Q: What does r2SCAN give for hexagonal Sc3Pt2Ag3 [P-62m, #189]?
A: The volume per atom is 18.9 Å3/atom.